Calculated properties

GGA-PBE predicts that a B-on-C substitution (B_C) (site 2 of 4) in C4NbSi3 [P3m1] (1-in-16 replacement) has a substitution energy of 1.13 eV.

PBEsol+D3(BJ) gives a 2D sheet of arsenic (As) [Cmce] (1-layer slab) a CBM depth below vacuum of 3.89 eV.

PW91 predicts that a (1 0 0)-oriented surface of InGa2N3 (indium gallium nitride) [Cmc2_1] (10.0 Å thin film) has an ionization potential (IP) of 6.05 eV.

optB88-vdW gives a 2D sheet of ordered MoS1.5Se0.5 [P2_1/m] (2-layer) a cleaving energy of 0.42 J/m².

GGA-PBE gives a (0 1 0)-oriented surface of TiRe intermetallic [Cmmm] (13.7 Å thin film) an average nearest-neighbor distance of 2.648 Å, a separation of the film's two opposite outermost atomic planes of 11.58 Å and a minimum nearest-neighbour distance of 2.622 Å.

SevenNet-0 (machine-learned potential) gives a neutral Hf monovacancy (V_Hf) in Hf2W2C3 (hafnium tungsten carbide) [R-3m] (28-atom supercell, referenced to the pure elements) a ΔE_f of 3.50 eV.

MACE-MPA-0+D3(BJ) (machine-learned potential) gives S substituting for Se in CdIn2Se4 [P-42m] (1 in 16) a substitution energy of -0.14 eV.

DFT-LDA predicts that tetragonal WSi2 [I4/mmm] (under -3.6% of biaxial strain in the (001) plane) has a N(E) within ~0.4 eV of E_F of 0.149 states/eV per atom.

rVV10 gives a Hf-on-Sb substitution (Hf_Sb) (site 1 of 2) in Bi2GeSb2Te7 [P3m1] (1-in-6 replacement) a lattice parameter along the a axis of 4.434 Å, a c lattice constant of 23.91 Å, an average of the 6 shortest interatomic distances from the doping site of 2.963 Å and a change in cell volume per atom of 0.338 %.

rigid-ion Morse (force field) gives the (100) surface of MgZnO2 [Cmmm] (15.7 Å film) a specific surface energy of 2.90 J/m².

SevenNet-l3i5 (machine-learned potential) gives an AsCuSiZr(1 0 0) slab [P4/nmm] (5.5 Å thin film) a specific surface energy of 1.46 J/m².

LAK gives a Pb-on-Ti substitution (Pb_Ti) in rock-salt titanium nitride (1-in-16 replacement) a N(E) within ~0.4 eV of E_F of 0.368 states/eV per atom.